First-principles data

At the transition-state theory on ωB97M-V//r²SCAN+rVV10 level, H2O adsorbed on a full inhibitor layer of ethanethiol (bound by EtSH + OH* → C2H5S* + H2O; 3.3 per nm²) on non-crystalline HfO2 with 6.7 surface OH groups per square nanometer (cell footprint 1.19 nm², gas pressure set to 10 Pa) (remark: r2SCAN+rVV10 missed its lab check on layers' densities and losses; one patch of a glass that a learned potential made; the reference surface relaxed to a lower form) shows a log10 of the equilibrium fractional coverage by the intact molecule at 250 °C, ignoring reactions of -5.4.
According to transition-state theory on optB88-vdW//r²SCAN+rVV10, tetrakis(dimethylamido)hafnium adsorbed on a full inhibitor layer of butylsilane (bound by SiH3(nBu) → SiC4H10* + H2; 6.3 per nm²) on clean Ru(0001) (cell footprint 1.57 nm², gas pressure set to 10 Pa) (remark: not checked against measurements; the reference layer relaxed to a lower form; with estimated vibrations) has a log10 of the equilibrium fractional coverage by the intact molecule at 250 °C, ignoring reactions of -7.7.